Computed values

orthorhombic Fe6Co5Ni [#71] by r²SCAN -> E_f -0.19 eV per atom
rhombohedral ordered Ge0.1875Si0.8125 [#160] by PBEsol -> E_f 0.01 eV per atom
cubic TaCo4Cu [#216] by TM (remark: doubtful: it includes the strain energy of another functional's geometry) -> E_f -0.05 eV per atom
tetragonal NbCo3Ge2 [#123] by MS2 (remark: doubtful: it includes the strain energy of another functional's geometry) -> E_f -0.20 eV per atom
LaY2In3Se6 [C2/c] by PBEsol -> E_f -1.29 eV per atom
rhombohedral Li2TeBr6 [#148] by HSE06+D3(BJ) -> E_f -1.18 eV per atom
Ba2Sr2PbGeS8 [Pm] by r²SCAN -> E_f -1.57 eV per atom
monoclinic CdPbHg6Se8 [#6] by PBEsol -> E_f -0.23 eV per atom